{"compound": "Hf₂Sn₂O", "space_group": "P4/mmm", "method": "MACE-MPA-0 (machine-learned potential)", "remark": "without LO-TO splitting", "top optical phonon [cm⁻¹]": 440}